Task: estimate the DFT-r2SCAN result for MnP-type PdSn(111).
Answer: work function 4.51 eV

Q: What does r2SCAN+rVV10 give for orthorhombic NaPtGa2(001) [Pnma, No. 62]?
A: The work function is 3.41 eV.

Task: estimate the DFT-r2SCAN result for orthorhombic VMo2B4(101) [Immm, No. 71].
Answer: work function 4.68 eV

Task: estimate the DFT-r2SCAN result for hexagonal Y2AgSi3(20-21) [P6/mmm, No. 191].
Answer: work function 3.91 eV

Q: What does DFT-r2SCAN give for the (30-31) surface of HfCo3B2 [P6/mmm] (no spin)?
A: The work function is 4.42 eV.

Task: estimate the DFT-r2SCAN result for the (11-22) surface of Lu2OsAl3 [P63/mmc].
Answer: work function 3.73 eV

Task: estimate the DFT-r2SCAN result for orthorhombic AcSnGe(130) [Cmmm, No. 65].
Answer: work function 3.84 eV

Q: What does DFT-r2SCAN give for tetragonal SrCoGe3(100) [I4mm, No. 107] (nonmagnetic calculation)?
A: The work function is 3.73 eV.

Q: What does DFT-r2SCAN give for rhombohedral Zr2Fe3Pd(20-25) [R-3m, No. 166]?
A: The work function is 3.81 eV.

Task: estimate the DFT-r2SCAN result for orthorhombic Mg2RhB6(041) [Pbam, No. 55].
Answer: work function 4.10 eV

Task: estimate the DFT-r2SCAN result for hexagonal Pd2Bi3(10-11) [P6_3/mmc, No. 194].
Answer: work function 4.29 eV

Q: What does DFT-r2SCAN give for the (10-1) surface of Er2Pt9Ga3 [C2/c]?
A: The work function is 4.24 eV.

Q: What does DFT-r2SCAN give for rhombohedral SrSnAs2(0001) [R-3m, No. 166]?
A: The work function is 4.03 eV.

Task: estimate the DFT-r2SCAN result for tetragonal Fe3AlSi2(111) [P4/mmm, No. 123] (nonmagnetic calculation).
Answer: work function 4.73 eV

Q: What does DFT-PBEsol give for the (101) surface of Nd2NiSn [Cmcm] (no spin)?
A: The work function is 3.58 eV.

Q: What does DFT-PBEsol give for tetragonal LaCuSb2(112) [P4/nmm, No. 129]?
A: The work function is 4.09 eV.

Task: estimate the DFT-r2SCAN result for orthorhombic ZrCoSi(210) [Pnma, No. 62].
Answer: work function 4.22 eV

Q: What does DFT-r2SCAN give for monoclinic Zr2Ni6Rh(001) [C2/m, No. 12]?
A: The work function is 4.88 eV.

Q: What does r2SCAN+rVV10 give for the (001) surface of HfVS4 [P2/m]?
A: The work function is 6.27 eV.

Q: What does DFT-r2SCAN give for the (201) surface of Au4Zn [C2/m]?
A: The work function is 4.94 eV.

Task: estimate the DFT-r2SCAN result for the (001) surface of HfNTe [P4/nmm].
Answer: work function 5.71 eV

Task: estimate the DFT-r2SCAN result for triclinic MoP2S(103) [P-1, No. 2].
Answer: work function 5.07 eV

Task: estimate the DFT-r2SCAN result for tetragonal AcNi2As2(001) [I4/mmm, No. 139] (nonmagnetic calculation).
Answer: work function 2.13 eV

Q: What does r2SCAN+rVV10 give for tetragonal ZrTe4(110) [P4/mcc, No. 124]?
A: The work function is 4.60 eV.

Task: estimate the DFT-r2SCAN result for L10 PtHg(201).
Answer: work function 4.69 eV

Q: What does DFT-r2SCAN give for the (133) surface of HfTi2Si6 [Cmcm]?
A: The work function is 4.43 eV.

Q: What does DFT-r2SCAN give for alpha-titanium(10-12) [P6_3/mmc, No. 194]?
A: The work function is 3.50 eV.
As measured, Ti (P63/mmc) has a work function of 4.3 eV.

Task: estimate the DFT-r2SCAN result for hexagonal Nd2CuGa3(10-11) [P6/mmm, No. 191].
Answer: work function 2.94 eV

Q: What does DFT-r2SCAN give for tetragonal TiNbRh2(102) [I4/mmm, No. 139]?
A: The work function is 3.73 eV.

Q: What does DFT-r2SCAN give for orthorhombic ErRh3Si2(101) [Imma, No. 74]?
A: The work function is 4.61 eV.

Q: What does DFT-r2SCAN give for the (001) surface of WAl3 [C2/m]?
A: The work function is 3.97 eV.

Q: What does DFT-r2SCAN give for trigonal Mg2Ti3Ga2C2(0001) [P-3m1, No. 164]?
A: The work function is 3.94 eV.